DFT results

With RPBE-D3//r2SCAN+rVV10, we obtain for EtCOOH adsorbed on Si(100)-(2×1), with one OH and one H on each dimer, and every OH on the same side of the row (intact molecule, surface coverage 0.85 nm^-2) (remark: not checked against measurements; at best metastable, as a reacted form is lower in r2SCAN+rVV10) an adsorption energy (negative if bound) of -0.63 eV.
With r2SCAN+rVV10, we obtain for Y-Nb co-doped Pbcn HfO<sub>2</sub> (6.25 cat.% Y, 6.25 cat.% Nb) (relaxed lattice parameters and positions (zero stress), one Hf<sub>28</sub>Y<sub>2</sub>Nb<sub>2</sub>O<sub>64</sub> SQS, no configurational averaging) (remark: not checked against measurements) a minimum pseudocubic lattice parameter of 4.921 angstrom, an intermediate pseudocubic lattice parameter of 5.207 angstrom and a largest of the three pseudocubic cell lengths of 5.715 angstrom.
Calculations on the band of the scissor of NH2 bonded to Al (6 modes per cell) at the reacting site before the step N-H* + HfCl4 → N-HfCl3* + HCl on AlN(10-10), with one NH2 on each top Al and one H on each top N (0.9 nm² cell) with r2SCAN+rVV10 (remark: not checked against measurements) yield an IR intensity per cell with the field normal to the surface of 110 km/mol.
Calculations on dissociative ionization of gaseous AgCl(PH<sub>3</sub>) into Ag(PH<sub>3</sub>) + Cl⁺ + 2 e⁻ by electron impact with B2GP-PLYP-D3(BJ)//ωB97X-D3(BJ) (remark: not checked against measurements) yield a thermochemical onset at 0 K of 17.18 eV.
Calculations on gaseous In(MeCp) (name: (methylcyclopentadienyl)indium) with ωB97M-V//ωB97X-D3(BJ) (remark: not checked against measurements; a structure keeps a stray imaginary mode) yield an adiabatic ionization energy (AIE) of 7.49 eV.
With r2SCAN+rVV10, we obtain for the reaction Mo(NtBu)2(NMe2)2 → Mo(NtBu)(NMe2)2* + NtBu* (Mo(NtBu)2(NMe2)2 = bis(tert-butylimido)bis(dimethylamido)molybdenum) on bare (0001) face of ruthenium (cell footprint 1.57 nm²) (remark: other bonds change too) a q<sub>B</sub>(reacting Mo, TS) from Bader charge analysis of 1.64 e and a q<sub>B</sub>(reacting N, TS) from Bader charge analysis of -0.94 e.
With B2GP-PLYP-D3(BJ)//ωB97X-D3(BJ), we obtain for gaseous InHEt2 (name: diethylhydridoindium) (remark: not checked against measurements) an IE_v of 8.56 eV, an adiabatic ionization energy (AIE) of 7.71 eV, an adiabatic electron affinity (AEA) of 0.32 eV and an anion vertical detachment energy of 1.01 eV.
Calculations on Zn/W co-doped zinc-blende AlN (6.25% Zn and 2.08% W, as fractions of cation sites) (relaxed lattice parameters and positions (zero stress), one Al<sub>44</sub>Zn<sub>3</sub>WN<sub>48</sub> SQS, no configurational averaging) with r2SCAN+rVV10 (remark: the same calculation in HSE06 missed its lab check) yield a calculated energy band gap (counting any defect levels) of 2.15 eV.
Calculations on an O atom (of a hydroxyl; neighbours Zn at 2.05 Å (which has 4 O), In at 2.16 Å (5 O); H at 0.962 Å; 0.96 Å from the defect) at interstitial H (charge -1; as a hydroxyl; nearest metals Zn at 2.7 Å, In at 2.8 Å, Ga at 2.8 Å, In at 3.0 Å and Zn at 3.1 Å) in InGaZnO<sub>4</sub> in a low-density amorphous state at 5.24 g/cm³ with DFT (r2SCAN) (remark: such values missed their lab check; a learned potential made the glass; metals trap two of the electrons, and in HSE06 such forms are almost never as stable as charge +1; includes a lasting rearrangement of the glass) yield a C_Q (e²qQ/h) of ¹⁷O of -7.27 MHz and a η (EFG) of 0.57.
Calculations on [Cu(NCS)(H<sub>2</sub>O)<sub>3</sub>] in aqueous solution (distorted tetrahedral, singlet, ligand bound by 1 N; ligand, in any protonation state: thiocyanate) with ωB97M-V/SMD//B3LYP-D4 with no outer waters yield a Wiberg bond order between copper and the coordinating nitrogen of the ligand of 0.30 and a Cu–OH2 Wiberg bond index of 0.08.
With DFT-LDA, we obtain for perovskite SrHfO3 with 1 Ga for Hf and 1 interstitial H in 8 formula units (lowest arrangement found, stress-free, space group P1, pseudocubic axes a ≤ b ≤ c) (remark: the same calculation in r2SCAN+rVV10 missed its lab check) a soft-mode frequency (E ∥ a) of 242 1/cm, a soft phonon frequency for polarization along b of 224 1/cm, a c-axis soft-mode frequency of 189 1/cm, a fractional soft-mode contribution to ε<sub>ion</sub> along a of 0.11, a fractional soft-mode contribution to ε<sub>ion</sub> along b of 0.09 and a relative weight of the soft mode in the phonon part of the permittivity (E ∥ c) of 0.10.
Calculations on the reaction O-H* + MoOF4 → O-MoOF3* + HF at a full inhibitor layer of (dimethylamino)trimethylsilane (bound by SiMe3(NMe2) + H* → SiC3H9* + C2H7N; 2.8 per nm²), less one molecule per cell, on amorphous SiO<sub>2</sub> surface bearing 4.1 OH groups per nm² (cell footprint 1.45 nm²) with r2SCAN+rVV10 (remark: one patch of a glass that a learned potential made; the slab has a lower form) yield a H–F distance between the reacting atoms in the transition state of 1.20 angstrom, a Mo–O distance between the reacting atoms in the transition state of 2.06 angstrom, an O–H distance between the reacting atoms in the transition state of 1.19 angstrom and a Mo–F distance between the reacting atoms in the transition state of 2.16 angstrom.
Calculations on the surface reaction cyclo[C(CH<sub>2</sub>CH<sub>3</sub>)CH<sub>2</sub>CH<sub>2</sub>CH<sub>2</sub>CH<sub>2</sub>](ads) → cyclo[C(CH<sub>2</sub>CH<sub>3</sub>)CH<sub>2</sub>CH<sub>2</sub>CH<sub>2</sub>CH](ads) + H(ads) on IrSi(011) (Si termination, b < a < c setting) with harmonic transition-state theory on RPBE//rev-vdW-DF2 yield a log10 k<sub>fwd</sub> (s⁻¹) at 200 °C of 3.6, a log10 k<sub>fwd</sub> (s⁻¹) at 300 °C of 5.3, a log10 k<sub>fwd</sub> (s⁻¹) at 400 °C of 6.5 and a log10 of the backward rate constant in site⁻¹ s⁻¹ at 300 °C and unit coverages of 8.1.
With PBEsol on r2SCAN+rVV10 geometries, we obtain for perovskite-phase SrTiO<sub>3</sub> ((110) film clamped to the lattice of SrIrO3, space group Cc, pseudocubic axes a ≤ b) (remark: this method missed its lab check; its symmetry isn't settled) an ion-clamped dielectric constant in the a direction of 6.21, an ε<sub>∞</sub> (E ∥ b) of 6.21 and an optical permittivity ε<sub>∞</sub> along c of 5.92.
With r2SCAN+rVV10, we obtain for a free-standing (011) film of 8 cation layers cut from monoclinic (P21/c) Hf0.5Zr0.5O2 (Hf and Zr in alternate planes, with 3 × (O replaced by NH) on each face per 38 Å² cell) (remark: not checked against measurements; sensitive to the arrangement of H) an average bond length of NH bonded to 3 cations on the surface with the higher vacuum level of 2.29 angstrom, an average net Bader charge of NH with 3 cation neighbors at the higher-vacuum-level surface of -1.25 e, an average bond length of NH<sub>2</sub> bonded to 2 cations on the surface with the higher vacuum level of 2.32 angstrom, an average net Bader charge of NH<sub>2</sub> with 2 cation neighbors at the higher-vacuum-level surface of -0.62 e, an average metal–oxygen bond distance for O bonded to 3 cations on the side with the higher vacuum level of 2.12 angstrom and an average Bader charge of 3-fold cation-coordinated oxygen at the higher-vacuum-level surface of -1.33 e.
Calculations on R3c LiTaO<sub>3</sub> with a 180° domain wall on (10-10) (X wall, -3% biaxial strain perpendicular to the polar axis) with DFT (r2SCAN) yield a DW width 2ξ from tanh fit of 1.8 angstrom.
With ωB97M-V//ωB97X-D3(BJ), we obtain for the gas-phase dissociation GeMeCl3⁻ → GeMeCl2 + Cl⁻ (remark: not checked against measurements) a dissociation energy (T = 0 K) of 1.69 eV.
With B2GP-PLYP-D3(BJ)//ωB97X-D3(BJ), we obtain for gaseous TeOF⁻ (singlet, anion of: fluorooxotellurium) an E(triplet) − E(singlet) of 0.37 eV.
Calculations on a Zr atom (bonded to 4 N, and to 3 O of the surface) of intact adsorbed Zr(NEtMe)4 on bare α-Al2O3(0001) (coverage 0.73 per nm²) with r2SCAN on r2SCAN+rVV10 geometries yield a ground-state q<sub>Bader</sub>(Zr) of 2.48 e, a QTAIM charge of Zr in the presence of the core hole, including the hole's charge of 2.36 e and a Bader electrons gained by the adsorbate upon core-hole creation (overestimates the charge transfer) of 0.31.
Calculations on Mo-site Sb in free-standing 2H-MoS<sub>2</sub> single layer with hybrid DFT (HSE06) (remark: not checked against measurements) yield a formation energy when neutral (from solid Sb and bcc Mo) of 6.12 eV.
Calculations on an ordered monolayer of the sulfonic acid C18H38O3S (R-SO3H → RSO3* + ½ H2, R = octadecyl) on Mo(110) (clean surface) with optB88-vdW on rev-vdW-DF2 geometries (remark: this kind of calculation missed its lab check) yield a surface coverage that minimizes the energy per molecule (out of 3.58, 4.09 and 4.77) of 4.77 molecules/nm².
Calculations on the reaction Hf(NMe2)4 → Hf(NMe2)3* + NMe2* (dissociative adsorption) on W(110) surface, no adsorbates or surface termination groups (cell cross-section 1.13 nm² parallel to the surface) with RPBE//r2SCAN+rVV10 (remark: r2SCAN+rVV10 missed its lab check on barriers) yield an E<sub>a</sub> from the adsorbed state of 0.44 eV, a saddle-point energy relative to the separated reactants of 0.24 eV and an activation energy of the reverse reaction of 0.05 eV.
With r2SCAN on HSE06 geometries, we obtain for the vacancy–vacancy complex (V<sub>Si</sub>–V<sub>C</sub>) in 3C-silicon carbide [F-43m, no. 216] (3C polytype, charge -1, spin 1/2, about Cs symmetry, nucleus: Si with 4 C at 1.88 to 1.89 Å, 4.63 Å from the atom with the most spin, mean of 2 alike) an integrated spin magnetization in the atom's Voronoi volume of 0.006 electrons.
Calculations on a Si dangling bond (backed by three Si) (charge -1; 0.3 Å into the Si from the Si/SiO2 interface at the channel's lower face; nearest its centre are Si at 0.0 Å, Si at 2.4 Å and Si at 2.4 Å) in a stack of HfO2/SiO2 on Si(001) (model 2) with PBEsol on HSE06 geometries (remark: atoms' shifts narrowly missed their lab check; one small model of the interface) yield a defect-induced initial-state ΔE<sub>B</sub>(Si 2p) for one atom at a distance of 0.0 Å from the defect center of -0.97 eV, a defect-induced initial-state Si 2p binding-energy shift for one atom 2.4 Å from the defect center (lower-valued of 2 site types at that distance) of -0.55 eV, an initial-state ΔBE(Si 2p) due to the defect (avg. of 2 atoms, higher ΔBE of 2 site types 2.4 Å from defect center) of -0.44 eV, a defect-induced initial-state ΔE<sub>B</sub>(O 1s) for one atom at a distance of 3.3 Å from the defect center of -0.48 eV, a defect-induced initial-state ΔE<sub>B</sub>(O 1s) for one atom at a distance of 3.4 Å from the defect center of -0.32 eV and a defect-induced initial-state ΔE<sub>B</sub>(Si 2p) for one atom at a distance of 3.7 Å from the defect center of -0.38 eV.